Calculated properties

When the reaction Hf(NMe2)4 → HfC8H24N4(H)* (in which the surface's O-H bond parts, with what it took from the surface in brackets; Hf(NMe2)4 = tetrakis(dimethylamido)hafnium) at a full inhibitor layer of chlorotrimethylsilane (bound by SiMe3Cl + H* → SiC3H9* + HCl; 2.5 per nm²), less one molecule per cell, on amorphous HfO2 surface with an OH density of 6.7 nm⁻² (slab cell with a surface area of 1.19 nm²) is calculated with r2SCAN+rVV10 (remark: one patch of a glass that a learned potential made), the reacting N-H distance at the transition state is 1.33 Å and the reacting O-H distance at the transition state is 1.20 Å.